Simulation summary

Task: estimate the rev-vdW-DF2 result for a neutral Ru interstitial in La2RuSi (R3m) (28-atom cell) (remark: doubtful: the average over energy may be far from the value at the Fermi level itself, and can even change the other way).
Answer: density of states within about 0.4 eV of the Fermi level 0.945 states/eV per atom

Q: What does SevenNet-0 (machine-learned potential) give for Sr4CaAl9 (R-3m)?
A: The shear modulus (Hill average) is 14.59 GPa, the Young's modulus (Hill average) is 39.43 GPa, the elastic constant C11 is 65.62 GPa, the elastic constant C12 is 31.39 GPa, the elastic constant C13 is 34.24 GPa and the elastic constant C33 is 68.20 GPa.

Task: estimate the r²SCAN+rVV10 result for the point defect Se(Br) (site 1 of 2) in ReTl2Br6 (No. 12) (1 in 24) (remark: not the ground state).
Answer: theoretical widest gap near the Fermi level 0.494 eV and theoretical gap between filled and empty levels 0.347 eV

Q: What does DFT-PBEsol give for the point defect Nb(Ti) (3-fold site) in WTi2C2 (No. 160) (1 in 14)?
A: The substitution energy is 0.2 eV.

Q: What does DFT-HSE06 give for MgCs2Cl4 (No. 139)?
A: The shear modulus (Hill average) is 8.99 GPa, the Young's modulus (Hill average) is 23.21 GPa, the elastic constant C11 is 34.90 GPa, the elastic constant C12 is 11.25 GPa, the elastic constant C13 is 10.36 GPa and the elastic constant C33 is 32.74 GPa.

Q: What does DFT (LDA) give for a film, in (010) orientation, of Ni2Pt (about 11 Å thick, with Co for the outermost Ni)?
A: The density of states within about 0.2 eV of the Fermi level is 1.593 states/eV per atom, the spin polarisation near the Fermi level is -61.52 % and the largest spin moment on one atom is 1.887 μB.

Task: estimate the PBEsol0 result for the point defect V(Te)⁰ (site 5 of 5) in Sn3Pb4Se2Te5 (No. 8) (42-atom cell) (remark: doubtful).
Answer: theoretical widest gap near the Fermi level 0.610 eV and theoretical gap between filled and empty levels 0.610 eV

Task: estimate the DFT-HSE06 result for AgSn (No. 194).
Answer: theoretical band gap 0.0 eV

Q: What does DFT-PBEsol give for ZnCdMg2Te4 (No. 160)?
A: The theoretical band gap is 1.2 eV.

Task: estimate the DFT-HSE06 result for the point defect Hf(i)⁰ in Hf2CSi (No. 194) (32-atom cell).
Answer: density of states within about 0.4 eV of the Fermi level 0.318 states/eV per atom

Task: estimate the DFT-r2SCAN result for Co2HfSc (No. 123).
Answer: net magnetic moment 0.3 μB/atom

Task: estimate the DFT (LDA) result for ZnCd2SeTe2 (No. 8).
Answer: theoretical widest gap near the Fermi level 0.556 eV and theoretical gap between filled and empty levels 0.556 eV